Calculated properties

According to r²SCAN+SOC, a neutral Se vacancy (site 1 of 6) in MoZrPdSe₆ [Cm] (periodic cell with 27 atoms) has a mean density of states in a window of roughly ±0.4 eV centred on EF of 0.285 states/eV per atom.
According to r²SCAN, Zn₃Ni₂Ba [Cmcm] has a mean density of states in a window of roughly ±0.4 eV centred on EF of 0.554 states/eV per atom.
According to r²SCAN+SOC, Al₂Cu₂Co₂TiHf [P4̄m2] has a mean density of states in a window of roughly ±0.4 eV centred on EF of 0.679 states/eV per atom.
According to r²SCAN, Sn₃MnV₂Si₃ [C2] (remark: doubtful) has a mean density of states in a window of roughly ±0.4 eV centred on EF of 0.444 states/eV per atom, a spin polarisation in the vicinity of the Fermi level of -15.53 % and a max. atomic spin moment ms of 2.918 μ_B.